First-principles data

Calculations on Ce-substituted polar orthorhombic ZrO₂ (6.25% of cation sites) with plane-by-plane dopant filling of adjacent cation planes normal to the Pca2_1 c axis (fully relaxed Zr₃₀Ce₂O₆₄ supercell) with HSE06 (remark: not checked against measurements) yield an average high-frequency dielectric constant ε∞ of 4.74. With HSE06, we obtain for Pᵢ in aluminium nitride (lowest-energy structure on the migration pathway) (remark: not checked against measurements) a relaxation volume at charge -1, Fermi level at the top of the valence band of 21.7 Å^3 and a trace of the relaxation volume tensor for q = -1, EF at the CBM of 14.7 Å^3. Calculations on B2 TiRh [No. 221] (after r2SCAN structural relaxation) with LAK (remark: the lattice has imaginary phonons at 295 K in one or more functionals) yield a ⟨vF⟩ of 4.24 ×10⁵ m/s. Calculations on lead-doped HfO₂ in the polar Pca2_1 phase, Pb on 3.12% of cation sites with compensating V_O on 1.56% of O sites (zero stress, single Hf₃₁PbO₆₃ SQS, single domain, axis 1 ∥ long axis, axis 3 ∥ P (fluorite reference)) with HSE06 (remark: not checked against measurements) yield a C44 of 95 GPa, a C55 of 85 GPa and a C66 of 123 GPa. With PBE0-D3(BJ)//ωB97X-D3(BJ), we obtain for the gas-phase dissociative electron attachment e⁻ + AlHMe2 → AlHMe⁻ + CH3 (remark: not checked against measurements) a 0 K thermochemical threshold energy of 2.55 eV. Calculations on the complex-formation equilibrium Cu(H₂O)₄⁺ + C₅H₇NO₄²⁻ = Cu(C₅H₇NO₄)(H₂O)⁻ + 3 H₂O in aqueous medium (ligand, in any protonation state: L-glutamate) with r2SCAN-D4/SMD//B3LYP-D4 with 12 explicit outer waters (remark: the same calculation in ωB97M-V/SMD missed its lab check; the method's mean absolute error on like measurements is 1.9 log units) yield a log10 of the association constant at 25 °C of 9.8. Calculations on the adsorption system Si(CH₃)₃(N(CH₃)₂) on molybdenum (110) with optB88-vdW//rev-vdW-DF2 (remark: the same calculation in rev-vdW-DF2 missed its lab check on binding energies) yield an adsorption Gibbs free energy ΔG_ads(T, p) at T = 200 °C and p = 10 Pa, harmonic approximation of 0.22 eV, an adsorption Gibbs free energy ΔG_ads(T, p) at T = 300 °C and p = 10 Pa, harmonic approximation of 0.51 eV and an adsorption Gibbs free energy ΔG_ads(T, p) at T = 400 °C and p = 10 Pa, harmonic approximation of 0.80 eV. Calculations on Te diffusion along the Σ9 (221)[1-10] symmetric tilt grain boundary in fcc Ag with RPBE (remark: the same calculation in r2SCAN missed its lab check) yield a migration energy of the Te–vacancy pair on Ag sites along [11̄0] of 0.33 eV and a migration energy of the Te–vacancy pair on Ag sites along [114̄] of 0.40 eV. With ωB97M-V//ωB97X-D3(BJ), we obtain for the gas-phase dissociative electron attachment e⁻ + La(OH)2 → La(OH) + OH⁻ (remark: not checked against measurements) a 0 K thermochemical threshold energy of 3.42 eV. Calculations on tetragonal P42/nmc ZrO₂ with Si substituting 6.25% of the cations (coherent with the (111) plane of the polar phase at +3% biaxial strain, in its own most stable orientation, one SQS supercell (Zr₃₀Si₂O₆₄)) with PBEsol (remark: not checked against measurements; the tetragonal cell is distorted, and is tetragonal only on average) yield an average high-frequency dielectric constant ε∞ of 5.34. Calculations on NbPd₂ [No. 71] (orientation-averaged, single crystal, diffuse surface scattering (p = 0)) with r2SCAN with spin–orbit coupling + a Boltzmann size-effect model (remark: not checked against measurements; its bulk resistivity comes from a calculation that missed its lab check) yield a square-wire resistivity at 295 K and 5 nm linewidth of 35.0 uOhm cm, a square-wire resistivity at 295 K and 10 nm linewidth of 24.3 uOhm cm, a square-wire resistivity at 295 K and 20 nm linewidth of 19.0 uOhm cm and a square-wire resistivity at 295 K and 50 nm linewidth of 15.9 uOhm cm. Calculations on an Al atom (bonded to 5 O at 1.75 to 2.18 Å; 0.1 Å into the amorphous InGa3Zn2O8 from the interface) in a stack of amorphous Al₂O₃ film on amorphous InGa₃Zn₂O₈ with HSE06 (remark: one small model of the interface) yield a net charge on Al from ground-state IAO population analysis of 1.29 e. With binary-encounter-Bethe (BEB) theory on Hartree-Fock orbitals with an ωB97M-V threshold, we obtain for gaseous TiCp2 (name: bis(cyclopentadienyl)titanium) (remark: not checked against measurements; Hartree-Fock's electronic state may differ from DFT's) a σ_ion (total, electron impact, 50 eV) of 26.4 Å², a σ_ion (total, electron impact, 70 eV) of 27.5 Å², a σ_ion (total, electron impact, 100 eV) of 26.4 Å², a σ_ion (total, electron impact, 200 eV) of 20.8 Å², a σ_ion (total, electron impact, 500 eV) of 12.1 Å² and a σ_ion (total, electron impact, 1000 eV) of 7.35 Å². With HSE06 ΔSCF on r2SCAN+rVV10 geometries, we obtain for a C atom (bonded to 2 H and 2 C) of intact adsorbed EtCOOH on amorphous Al₂O₃ surface with OH at an areal density of 7.2 nm⁻² (adsorbed at an areal density of 0.90/nm²) (remark: one small patch, and a learned potential made the glass; the surface is metastable, as it has a lower form) an EB(C 1s) (adsorbate-free surface E_vac = 0, calibrated to one experimental line) of 291.25 eV. Calculations on the cesium–thallium neutral-atom pair in isolation (lowest electronic state identified) with scalar-relativistic r2SCAN yield an energy difference ΔE between the second-lowest and lowest electronic configurations found at a separation of 1.1 Å of 0.97 eV, an energy difference ΔE between the second-lowest and lowest electronic configurations found at a separation of 1.8 Å of 0.98 eV, an energy difference ΔE between the second-lowest and lowest electronic configurations found at a separation of 2 Å of 0.94 eV, an energy difference ΔE between the second-lowest and lowest electronic configurations found at a separation of 2.2 Å of 0.91 eV, an energy difference ΔE between the second-lowest and lowest electronic configurations found at a separation of 2.4 Å of 0.88 eV and an energy difference ΔE between the second-lowest and lowest electronic configurations found at a separation of 2.6 Å of 0.85 eV. Calculations on one Mo atom on free-standing graphene with a single C vacancy whose 3 rim atoms are replaced by N (at the transition state for passing through) with r2SCAN+rVV10 (remark: the spin state depends on the k-mesh) yield a local magnetic moment on the Mo atom from Hirshfeld partitioning of 1.92 μ_B and a total magnetisation of 1.01 μ_B.